Task: estimate the rVV10 result for PtNO2F6 (Cmmm, orthorhombic) (pressure: 3 GPa).
Answer: minimum optical phonon frequency ω_min at the Γ point (imaginary modes negative) -42.60 1/cm

Q: What does r²SCAN give for Hf2CrMn3 (R-3m, rhombohedral) (+1.5% strain along the [1-100] axis, no transverse cell relaxation) (remark: doubtful)?
A: The avg. NN distance rNN is 2.641 Å, the smallest first-neighbour distance of hafnium is 2.917 Å and the distance from Hf to its farthest first-shell neighbor is 3.201 Å.

Q: What does r²SCAN give for ordered AlP0.4As0.6 (R3m, rhombohedral)?
A: The effective mass of electrons is 0.32 m_e.

Q: What does mBJ give for CaZn3Te4 (P-4m2)?
A: The computed Eg (direct) is 2.361 eV.